DFT results

Task: estimate the DFT (r2SCAN) result for interstitial Cu (Cu_i) in corundum (Al2O3) (total magnetization (μB): 1 for q = 0, 0 for q = -1, metastable minimum for q = -1) (remark: one charge is never the lowest (negative U)).
Answer: generalized coordinate change ΔQ, charge states 0/-1 3.82 amu^½ Å and largest atomic displacement between the 0 and -1 charge states 0.50 angstrom

Task: estimate the hybrid DFT (HSE06) result for Bi on Si's site next to interstitial Si in diamond cubic Si in Fd-3m (net spin 1 μB at charge +2 and 0 μB at charge +1, in a metastable form at charge +2) (remark: one charge is never the lowest (negative U); the pair isn't bound at some charges).
Answer: generalized coordinate change ΔQ, charge states +2/+1 4.73 amu^½ Å and largest atomic displacement between the +2 and +1 charge states 0.74 angstrom